We ran r²SCAN on Ca5MgCu (space group P4/mmm, No. 123) and found that its nearest neighbours (Ca–Cu) is 3.09 Å and its nearest neighbours (Ca–Mg) is 3.58 Å.